Simulation summary

Calculations on the Hf<sub>3</sub>Ca/amorphous hafnium oxide interface with r2SCAN with HSE06 band edges (remark: a learned potential made the glass; doubtful) yield a hole barrier of 4.58 eV.
With r2SCAN+rVV10 with HSE06 band edges, we obtain for trigonal lanthanum oxide (0001) deposited on hexagonal InGaO<sub>3</sub>(0001) a valence offset (film less substrate) of 2.02 eV and a conduction offset (film less substrate) of 4.00 eV.
Calculations on cubic CsHgF<sub>3</sub>(100) deposited on gallium selenide (0001) [P6<sub>3</sub>/mmc] with r2SCAN+rVV10 with HSE06 band edges yield a valence offset (film less substrate) of -0.760 eV and a conduction offset (film less substrate) of -0.223 eV.
With r2SCAN with HSE06 band edges, we obtain for the Ni<sub>3</sub>Au/amorphous alumina interface (remark: a learned potential made the glass; doubtful) a hole barrier of 3.84 eV.
Calculations on rutile ruthenium dioxide (110)/orthorhombic calcium scandate (001) with r2SCAN+rVV10 yield a shortest distance across of 2.04 Å and an interface dipole of 0.415 eV.
With r2SCAN+rVV10 with HSE06 band edges, we obtain for tetragonal magnesium fluoride (101) deposited on hexagonal molybdenum disulfide (0001) a valence offset (film less substrate) of -4.59 eV and a conduction offset (film less substrate) of 3.59 eV.
Calculations on P-6m2 WN(0001) on R3m MoS2(0001) with r2SCAN+rVV10 (remark: this method failed a lab check: work of separation) yield a work of separation of 1.45 J/m².
With r²SCAN, we obtain for the (001) facet of SrCu<sub>2</sub>S<sub>2</sub> (strontium copper sulfide) in I4<sub>1</sub>/amd a surface energy of 0.47 J/m2.
Calculations on fcc copper(111)/hexagonal cadmium sulfide (11-20) with r2SCAN+rVV10 yield a shortest distance across of 2.29 Å and an interface dipole of 0.201 eV.
Calculations on orthorhombic ruthenium diantimonide (010) deposited on β-SiB<sub>3</sub>(100) with r2SCAN+rVV10 with HSE06 band edges yield a valence offset (film less substrate) of 0.526 eV and a conduction offset (film less substrate) of -1.14 eV.
With r2SCAN+rVV10, we obtain for trigonal CaZn<sub>2</sub>P<sub>2</sub>(0001)/hexagonal molybdenum diselenide (0001) a work of separation of 0.429 J/m², a shortest distance across of 2.84 Å and an interface dipole of -0.163 eV.
With a dielectric-dependent hybrid + SOC, we obtain for the calcium titanate/CaTi<sub>0.5</sub>Hf<sub>0.5</sub>O<sub>3</sub> interface grown on LaGaO<sub>3</sub>(001) a hole barrier from the first layer into the second of 0.334 eV, a theoretical first layer's gap of 3.85 eV and a theoretical second layer's gap of 4.92 eV.
Calculations on Ta4GaC3 in P63/mmc with the RPA on formation and cohesion (on r2SCAN's orbitals) yield a formation energy by the RPA of -0.70 eV per atom and a cohesive energy by the RPA of 7.74 eV per atom.
With r2SCAN+rVV10 with HSE06 band edges, we obtain for hexagonal magnesium telluride (11-20) deposited on trigonal CaZn<sub>2</sub>P<sub>2</sub>(10-11) a valence offset (film less substrate) of -0.963 eV and a conduction offset (film less substrate) of 0.653 eV.
Calculations on columbite calcium metaniobate (100) deposited on monoclinic HZO(102) [ferroelectric hafnia (210)] with r2SCAN+rVV10 with HSE06 band edges yield a valence offset (film less substrate) of -0.298 eV and a conduction offset (film less substrate) of -0.733 eV.
With r2SCAN+rVV10, we obtain for cubic TiW(110) [bcc (110)]/zircon-type hafnium silicate (101) a shortest distance across of 2.07 Å and an interface dipole of 2.33 eV.